We ran rev-vdW-DF2 on a layer of O atoms adsorbed on the Cu(100) surface (5.1 O atoms per nm²) (remark: this method missed its lab check on pure metals) and found that its mean adsorption energy per O atom, O taken from gaseous H2O minus H2, negative if exothermic is 0.38 eV.